Computed values

interstitial O near the interface of Al2O3 on cation-terminated In0.5Ga0.5As(001), 6.0 Å into the In0.5Ga0.5As from interface 2, the lower cation-terminated (001) face of In0.5Ga0.5As against Al2O3, bonded to 1 As + 1 Ga + 1 In at charge +2, bonded to 2 Ga + 2 In at charge -2
functional: HSE06
remark: one site in one model; its depth differs with its charge; this method missed its lab check
(+2/0) charge transition level above the VBM of In<sub>0.5</sub>Ga<sub>0.5</sub>As: 0.07 eV
depth of the (+2/0) level below the In<sub>0.5</sub>Ga<sub>0.5</sub>As conduction band minimum: 0.45 eV
E<sub>t</sub> − E<sub>v</sub> (+2/0), a-Al<sub>2</sub>O<sub>3</sub>: 1.96 eV
CTL (+2/0) depth below the a-Al<sub>2</sub>O<sub>3</sub> CBM: 3.48 eV

an In vacancy near the interface of pseudomorphic In0.5Ga0.5As on InP(001), 3.7 Å into the InP from interface 1, at a site bonded to 4 P
functional: TASK
remark: one site in one model; the defect moves or rebonds away from this site; the same calculation in HSE06 missed its lab check
(+1/-3) charge transition level above the VBM of In<sub>0.5</sub>Ga<sub>0.5</sub>As: 0.43 eV